orthorhombic BaSrNbPbO6 in Pmmm; LDA (remark: doubtful: it includes the strain energy of another functional's geometry); formation energy -2.67 eV/atom
Ti2N2ClBr in Pmm2; PBE+D3(BJ); bulk modulus 47 GPa
monoclinic SnGeSi4N8 in Pm; SevenNet-l3i5+D3(BJ) (machine-learned potential) (remark: without LO-TO splitting); highest zone-center phonon frequency 1020 cm-1
monoclinic Pd2Ni2GeSi3 in Pm, (010)-plane biaxial strain: -1.2%; r2SCAN; density of states within about 0.2 eV of the Fermi level 0.253 states/eV per atom
trigonal CdZn5Se3Te3 in P3m1; HSEsol; theoretical smallest direct gap 0.892 eV
orthorhombic K2CuAs in Cmcm, pressurized to 1.5 GPa; PBE (remark: doubtful); mean electronic relative permittivity 6.709; long-wavelength refractive index (mean over directions) 2.590
orthorhombic W3Ni2Al4 in C222, pressurized to 7.5 GPa; EAM (force field); volume 14.6 Å³/atom
LiAlSn2P4 in I-4; HSE06@PBE; theoretical smallest direct gap 1.827 eV
In2GeSiO7 in Cm, +2.4% biaxial strain in the (010) plane; LDA; theoretical band gap 1.87 eV
cubic TiNbRu2 in Fm-3m; PBE; volume 15.3 Å³/atom
orthorhombic Mg3SnSe2Te2 in Pmmm; r2SCAN; volume 25.3 Å³/atom
hexagonal HfMoN2 in P-6m2; PET-OMAD-S (machine-learned potential) (remark: without LO-TO splitting); highest zone-center phonon frequency 567 cm-1